Computed values

## YSr2SbO6 (11-20) surface (R-3), 5.9 Å thin film
hybrid DFT (HSE06) results
calculated energy gap: 3.96 eV

## V2MnS6 (C2/m), two-dimensional crystal, 2-layer-thick film
rVV10 results
remark: doubtful
calculated energy gap: 0.00 eV

## ordered PbSnTe1.5Se0.5 (Cm)
evGW0@r2SCAN results
calculated energy gap: 0.54 eV

## Ag3Pt (311) surface (Pm-3m), 7.3 Å thin film
hybrid DFT (HSE06) results
calculated energy gap: 0.00 eV

## AgNbHf2 (P4/mmm)
HISS results
calculated energy gap: 0.00 eV

## CuLuO2 (11-20) surface (R-3m), 5.1 Å thin film
DFT (r2SCAN) results
calculated energy gap: 1.74 eV

## ZnHgCdSe3 (010) surface (Cm), 8.4 Å thin film
DFT (r2SCAN) results
calculated energy gap: 1.51 eV

## Sc2Ag2Al (Cmmm), (110) surface, 8.4 Å film
DFT (r2SCAN) results
calculated energy gap: 0.00 eV

## TiRb2Cl4Br2 (100) surface (I4/mmm), 10.7 Å thin film
DFT (r2SCAN) results
calculated energy gap: 2.12 eV

## Ti2Ba2O5 (P4/mmm)
HSEsol results
calculated energy gap: 0.00 eV

## Zn2LaSrSi2, (11-20) thin film, about 8 Å thick, orientation given in the ordered crystal's axes, with gadolinium in place of the outermost lanthanum
DFT (PBEsol) results
calculated energy gap: 0.00 eV

## ordered Al0.5Ga0.5GeS3 (P312)
M06-SX results
calculated energy gap: 2.46 eV

## AgBS2 (001) surface (C2/c), 9.2 Å thin film
HSEsol results
calculated energy gap: 2.71 eV

## Cu6Ba2P3 (10-10) surface (P-62m), 13.3 Å thin film
DFT (PBEsol) results
calculated energy gap: 0.00 eV

## CuCa3N2O (110) surface (P4/mmm), 7.4 Å thin film
hybrid DFT (HSE06) results
calculated energy gap: 0.00 eV

## ordered Hg0.5Zn0.5Se0.25Te0.75 (P3m1)
HSEsol results
calculated energy gap: 0.21 eV